Crystal & System & Functional & Remark & Result \\
\hline
amorphous HfO2 film surface with an areal OH density of 6.7/nm² & reaction Hf(MeCp)2Me2 → Hf(MeCp)2Me* + Me* (Hf(MeCp)2Me2 = dimethylbis(methylcyclopentadienyl)hafnium), 1.19 nm² cell, gas at 10 Pa & transition-state theory on optB88-vdW//r2SCAN+rVV10 & r2SCAN+rVV10 missed its lab check on sticking probabilities; a lower path may exist; crowded by its periodic images; one patch of a glass that a learned potential made; other bonds change too; the product can fall back, so it assumes a further step that takes 1 s; with estimated vibrations & base-10 logarithm of the per-site net rate in s⁻¹ at 150 °C, assuming no competing reactions -7.0; base-10 logarithm of the per-site net rate in s⁻¹ at 250 °C, assuming no competing reactions -5.3; base-10 logarithm of the per-site net rate in s⁻¹ at 350 °C, assuming no competing reactions -6.8; base-10 logarithm of the per-site net rate in s⁻¹ at 450 °C, assuming no competing reactions -8.0 \\
bare W(110) & reaction Mo(NtBu)2(NMe2)2 → Mo(NtBu)(NMe2)2* + NtBu* (Mo(NtBu)2(NMe2)2 = bis(tert-butylimido)bis(dimethylamido)molybdenum) at a full inhibitor layer of acetylacetone (enol) (bound by Hacac → C5H7O2* + ½ H2; 2.7 per nm²), 1.48 nm² cell, gas at 10 Pa & transition-state theory on optB88-vdW//r2SCAN+rVV10 & not checked against measurements; from a constrained structure, not a true saddle; the final products' energy is unknown; with estimated vibrations & base-10 logarithm of the per-site net rate in s⁻¹ at 150 °C, assuming no competing reactions -95.7; base-10 logarithm of the per-site net rate in s⁻¹ at 250 °C, assuming no competing reactions -78.7; base-10 logarithm of the per-site net rate in s⁻¹ at 350 °C, assuming no competing reactions -67.1 \\
amorphous SiO2 film surface with an areal OH density of 4.1/nm² & reaction O-H* + HfCl4 → O-HfCl3* + HCl at a full inhibitor layer of 2,2,6,6-tetramethyl-3,5-heptanedione (enol) (bound by Hthd + OH* → C11H19O2* + H2O; 1.4 per nm²), less one molecule per cell,, 1.45 nm² cell, gas at 10 Pa & transition-state theory on ωB97M-V//r2SCAN+rVV10 & not checked against measurements; one patch of a glass that a learned potential made; the slab has a lower form; with estimated vibrations & base-10 logarithm of the per-site net rate in s⁻¹ at 150 °C, assuming no competing reactions 4.2; base-10 logarithm of the per-site net rate in s⁻¹ at 250 °C, assuming no competing reactions 4.1; base-10 logarithm of the per-site net rate in s⁻¹ at 350 °C, assuming no competing reactions 4.1 \\
amorphous Si3N4 with 4.3 NH2 and 4.3 NH per 100 Å² of surface & reaction N-H* + MoOF4 → N-MoF4(OH)*, 1.16 nm² cell, gas at 10 Pa & transition-state theory on optB88-vdW//r2SCAN+rVV10 & r2SCAN+rVV10 missed its lab check on sticking probabilities; a higher saddle may lie on the way; an electron probably moves on adsorption; its edge-sharing tetrahedra may be unusually reactive; one patch of a glass that a learned potential made; the product can fall back, so it assumes a further step that takes 1 s; the saddle may be that of another motion; the slab has a lower form; with estimated vibrations & base-10 logarithm of the per-site net rate in s⁻¹ at 150 °C, assuming no competing reactions -13.2; base-10 logarithm of the per-site net rate in s⁻¹ at 250 °C, assuming no competing reactions -10.7; base-10 logarithm of the per-site net rate in s⁻¹ at 350 °C, assuming no competing reactions -10.4; base-10 logarithm of the per-site net rate in s⁻¹ at 450 °C, assuming no competing reactions -10.7 \\